Calculated properties

CuGeON (Pmc21, No. 26) by hybrid DFT (HSE06) -> theoretical E_g (direct) 2.89 eV, theoretical band gap with SOC 2.33 eV, calculated density 5.12 g/cc, energy above the lowest-energy combination of other phases 67 meV/atom
FeCo5 (Cmmm, No. 65), (131) face by DFT (r2SCAN) -> oxygen adsorption energy calculated with the r²SCAN functional -0.622 eV
Gd4Sb3 (I-43d), (411) surface by r²SCAN+rVV10 -> surface formation energy 1.13 J/m^2
ThCu6 (Pnma), (011) surface by DFT (r2SCAN) -> ΔE_H2O* (r2SCAN) -0.96 eV, ΔE_NH3* (r2SCAN) -1.09 eV, r²SCAN relative adsorption energy ΔΔE_ads(H2O − NH3) 0.125 eV